DFT results

* bare Ru(0001) surface, reaction Ru(dmbd)(CO)3 → Ru(dmbd)(CO)3* (between the inhibitors; Ru(dmbd)(CO)3 = tricarbonyl(2,3-dimethylbutadiene)ruthenium) at a full inhibitor layer of acetylacetone (enol) (bound by Hacac → C5H7O2* + ½ H2; 2.5 per nm²), less one molecule per cell,, 10 Pa gas pressure, 1.57 nm² cell: transition-state theory on optB88-vdW//r2SCAN+rVV10 (remark: not checked against measurements; from a constrained structure, not a true saddle; the top may be a constrained point on the way into the layer; with estimated vibrations) log10 of the rate constant of the reaction from the adsorbed state in s⁻¹ (250 °C) 8.1
* amorphous SiO2 with 4.1×10¹⁴ OH/cm², reaction O-H* + Ru(EtCp)(NC4H4) → O-Ru(NC4H4)* + EtCpH (Ru(EtCp)(NC4H4) = (ethylcyclopentadienyl)(pyrrolyl)ruthenium), A = 1.45 nm² per cell: r2SCAN+rVV10 (remark: not checked against measurements; one patch of a glass that a learned potential made; the reference surface relaxed to a lower form; the slab has a lower form) reaction energy (from the separated reactants to the adsorbed products) 0.10 eV, reaction energy (from the separated reactants to the separated products) 2.29 eV, reaction energy (from the separated reactants to the separated products, with the surface annealed) 1.74 eV, desorption energy of the gaseous product 2.19 eV
* electron-induced dipolar dissociation (DD) of an isolated RhCl molecule into Rh⁺ and Cl⁻: PBE0-D3(BJ)//ωB97X-D3(BJ) (remark: not checked against measurements; an atom's spin-orbit lowering may be too small) thermochemical threshold energy at 0 K 7.52 eV
* initially bare MgO(100), after replacing 0.7 O per nm² by 2 Br each, removal of one surface atom as MgBr2(g), 1.41 nm² cell: rev-vdW-DF2//r2SCAN+rVV10 (remark: not checked against measurements; an upper bound) removal energy (at the easiest site found, with any ligands taken from the surface) 5.14 eV
* In2O3 (space group Ia-3) with 4.17% of the O atoms replaced by Cl (1.9×10²¹ cm⁻³), periodic arrangement of neutral dopant atoms, cell size and shape as in the undoped r2SCAN bulk: r2SCAN meta-GGA (remark: not checked against measurements) change from spin-orbit coupling in the Fermi level's depth in the band (undoped host with as many electrons in rigid bands) -0.002 eV
* Ge–Si hydrolysis (cluster: GeH(SiH3)F-SiH3, model for: SiGe, reagent and solvent: water), model with 3 extra explicit waters, reacting associatively in pure water: B3LYP-D4/C-PCM (remark: this method missed its lab check; ωB97M-V's barriers for Ge and SiGe are far above those from measured etch rates) Gibbs energy rise at 25 °C (between the two points that set ωB97M-V's barrier) 173.9 kJ/mol
* amorphous InGaZnO_x (In/Ga/Zn molar ratio 3/1/1), O atom (neighbours Zn at 2.18 Å (which has 5 O), In at 2.18 Å (5 O), In at 2.19 Å (6 O), In at 2.41 Å (5 O); 3.36 Å from the defect) at an O vacancy holding one H (charge -1; as H on metal; the missing O was bonded to 3 In and 1 Ga; nearest metals Ga at 1.4 Å, In at 2.0 Å, In at 2.5 Å, In at 3.6 Å and Ga at 3.9 Å): HSE06 ΔSCF on r2SCAN geometries (remark: not checked against measurements; a learned potential made the glass; metals trap two of the electrons, and in HSE06 such forms are almost never as stable as charge +1; without the cell's charged background, about 0.2 eV higher per unit of positive charge) core-level O 1s binding-energy shift (relative to its element's mean in the defect-free film) -0.35 eV
* m-ZrO2(-111) hydroxylated with 4.5 bridging OH nm⁻², tetrakis(dimethylamido)hafnium adsorbed on a full inhibitor layer of ethanol (bound by EtOH + OH* → C2H5O* + H2O; 4.5 per nm²), A = 1.33 nm² per cell: optB88-vdW//r2SCAN+rVV10 (remark: not checked against measurements) molecular adsorption energy (negative if bound) -0.84 eV
* Mo2C (Pbcn), dissolved Cu, rich limits set by the pure elements or spontaneous vacancies, ignoring other compounds: optB86b-vdW on r2SCAN geometries (remark: not checked against measurements) equilibrium activation energy of diffusion as an interstitial, from its most stable site (Mo-rich) 3.57 eV, equilibrium activation energy of diffusion as an interstitial, from its most stable site (C-rich) 3.85 eV
* AbA BcB CaC AbA BcB CaC AbA BcB-stacked 8-layer WSe2, bottom-up stacking notation, uppercase anions: DFT-LDA (remark: not checked against measurements) spacing between the facing atomic planes of layers 1 and 2 (from the bottom) 3.081 Å, spacing between the facing atomic planes of layers 2 and 3 (from the bottom) 3.087 Å, spacing between the facing atomic planes of layers 3 and 4 (from the bottom) 3.087 Å, spacing between the facing atomic planes of layers 4 and 5 (from the bottom) 3.088 Å, spacing between the facing atomic planes of layers 5 and 6 (from the bottom) 3.087 Å, spacing between the facing atomic planes of layers 6 and 7 (from the bottom) 3.086 Å
* atomic Si adsorbed on Ru/Si-terminated CsCl-type RuSi(110): rev-vdW-DF2 net Bader charge on the adsorbate 0.52 e, work function change on adsorption (one adsorbate per 0.97 nm²) -0.13 eV, highest harmonic wavenumber of the adsorbate 311 cm-1
* low-density a-InGaZnO4 model with ρ = 4.75 g·cm⁻³, Zn atom (bonded to 4 O; 3.73 Å from the defect) at an O vacancy holding one H (charge +1; as H on metal; the missing O was bonded to 2 In and 1 Ga; nearest metals Ga at 1.9 Å, In at 2.1 Å, In at 2.5 Å, Ga at 3.3 Å and In at 3.7 Å): r2SCAN meta-GGA (remark: such values missed their lab check; a learned potential made the glass) quadrupole coupling C_Q of ⁶⁷Zn -21.7 MHz, field-gradient asymmetry η 0.69